Simulation summary

Al8Ir2W (Immm) / DFT-HSE06 / computed energy band gap: 0.0 eV
CoNi3Al2 (P4mm), Ga substituting for Al (next to 4 Co and 4 Ni), 1 in 8 / DFT (LDA) (remark: doubtful: it includes the strain energy of another functional's geometry) / substitution energy E_sub: 0.5 eV
Cu4Ag5 (Fmmm) / DFT-r2SCAN / lattice parameter a: 4.048 Å / unit-cell edge length b: 4.064 Å / unit-cell edge length c: 32.17 Å / mass per unit volume: 9.960 g/cm^3 / mean NN distance: 2.645 Å / minimum nearest-neighbour distance: 2.456 Å
Al5PdRh4 (P4/mmm) / SG4 (remark: doubtful: it includes the strain energy of another functional's geometry) / ΔH_f: -1.0 eV atom⁻¹